Simulation summary

When the reaction HfCpCl3 → HfCl3* + C5H5* (HfCpCl3 = trichloro(cyclopentadienyl)hafnium) at a full inhibitor layer of aniline (bound by aniline → C6H6N* + ½ H2; 5.4 per nm²), less one molecule per cell, on bare Cu(111) (1.48 nm² cell) is calculated with r2SCAN+rVV10, the Bader charge of the reacting Cu atom at the transition state is 0.06 e and the Bader charge of the reacting Hf atom at the transition state is 2.33 e.
When the reaction Zr(NMe2)4 → Zr(NMe2)3* + NMe2* (with further changes of bonds; Zr(NMe2)4 = tetrakis(dimethylamido)zirconium) on Cu2O(100) with 5.6 bridging OH per 100 Å² (model for the native oxide on copper) (slab cell with a surface area of 1.43 nm²) is calculated with r2SCAN+rVV10 (remark: crowded by its periodic images; the saddle may be that of another motion), the Bader charge of the reacting Cu atom at the transition state is 0.56 e, the Bader charge of the reacting O atom at the transition state is -1.24 e, the Bader charge of the reacting Zr atom at the transition state is 2.46 e and the Bader charge of the reacting N atom at the transition state is -1.15 e.